formula, space group, case, theory, remark, result, expt.
HfMgZn2, #156, -, r2SCAN meta-GGA, the magnetic order is undecided, net magnetic moment μ 0.13 μ_B/atom, -
CdIn2S4, Fd-3m, -, r2SCAN meta-GGA, -, electronic contribution to the dielectric constant from r2SCAN 6.36, electronic permittivity = 6.5
Ni4Pd13Sn3, #99, -, r2SCAN meta-GGA, -, bulk modulus 176 GPa, -
Ga2GeO8SiSr, #14, start: r²SCAN, GW (G₀W₀@r2SCAN), -, computed bandgap energy 6.69 eV, -
B2C2Ca, #140, -, r2SCAN+rVV10, -, V/N 10.5 Å³ per atom, -
Li16Ba3Te11, R-3m, -, r2SCAN+rVV10, -, D_calc 3.94 g/cm³; signed distance to the hull of all other phases (positive above) 12 meV/atom; energy of cohesion 3.35 eV atom⁻¹, -
CoFe2Mn2, #160, -, r2SCAN meta-GGA, -, net magnetic moment μ 2.88 μ_B/atom, -
Pd4Sb4TiY3, #215, (100)-oriented surface, r2SCAN meta-GGA, -, E_surf 1.04 J/m^2, -
Pd2O(SO4), P222, -, r2SCAN+rVV10, -, D_calc 5.52 g/cm³; signed distance to the hull of all other phases (positive above) 40 meV/atom; energy of cohesion 4.21 eV atom⁻¹; density of states at the Fermi energy 0.05 per eV per atom, -
Br2Se4, #5, -, r2SCAN+rVV10, -, net magnetic moment μ 0.00 μ_B/atom, -
In3LaO6, #19, -, r2SCAN meta-GGA, -, E_f -2.30 eV atom⁻¹, -
BiO3Rh, #161, -, r2SCAN meta-GGA, -, net magnetic moment μ 0.00 μ_B/atom, -
CdCo2S3, #9, -, r2SCAN meta-GGA, -, maximum magnetic moment on an individual atom 2.26 μ_B; Js 0.00 T; energy of the lowest non-ferromagnetic order relative to the ferromagnetic state -132 meV per magnetic atom, -
Ba3Bi3NbO, #62, -, r2SCANh, -, V/N 38.3 Å³ per atom, -
BO6TaTi, #113, -, r2SCAN meta-GGA, -, V/N 9.1 Å³ per atom, -
CPt3, #164, -, r2SCAN meta-GGA, -, V/N 12.9 Å³ per atom, -
cubic Rb2Se, -, -, LAK, -, E_f -1.25 eV atom⁻¹, -
Ca2O5Pd2, #14, -, r2SCAN meta-GGA, -, D_calc 5.49 g/cm³; signed distance to the hull of all other phases (positive above) 79 meV/atom; energy of cohesion 4.70 eV atom⁻¹, -
Al4B10FeMn9Zn, #38, -, r2SCAN meta-GGA, -, maximum magnetic moment on an individual atom 2.56 μ_B; Js 0.00 T; magnitude of the spin polarization at the Fermi level 0.00 %, -
N3Nd2Zr3, #85, -, r2SCAN meta-GGA, -, E_f -1.38 eV atom⁻¹, -
Zn3GeO5, P21, -, r2SCAN meta-GGA, -, E_f -1.69 eV atom⁻¹, -
IrTe3, #162, -, r2SCAN+rVV10, -, computed bandgap energy 0.00 eV, -
Cu4O5W, #8, -, r2SCAN meta-GGA, -, net magnetic moment μ 0.00 μ_B/atom, -
Be4P2Te, #119, -, r2SCAN+rVV10, -, E_f -0.31 eV atom⁻¹, -
O4OsSc, #119, -, HSE06 hybrid DFT, -, maximum magnetic moment on an individual atom 1.33 μ_B; Js 0.00 T, -
MnN3Nb2, #193, -, r2SCAN meta-GGA, -, net magnetic moment μ 0.00 μ_B/atom, -
As2CdGe2MgP2, #5, -, r2SCAN+rVV10, -, D_calc 4.40 g/cm³; signed distance to the hull of all other phases (positive above) 14 meV/atom; energy of cohesion 3.31 eV atom⁻¹, -
As5La3Mo, #90, -, r2SCAN+rVV10, -, net magnetic moment μ 0.00 μ_B/atom, -
V3NiSb5, C2/m, -, r2SCAN+rVV10, -, E_f -0.12 eV atom⁻¹, -
FeLa2RhTe6, #13, -, r2SCAN+rVV10, -, V/N 28.3 Å³ per atom, -
N6NbTaZr4, #6, -, r2SCAN meta-GGA, -, E_f -1.70 eV atom⁻¹, -
PbZr3O2, C2/m, -, r2SCAN+rVV10, -, D_calc 8.05 g/cm³; signed distance to the hull of all other phases (positive above) 146 meV/atom; energy of cohesion 6.43 eV atom⁻¹; density of states at the Fermi energy 0.39 per eV per atom, -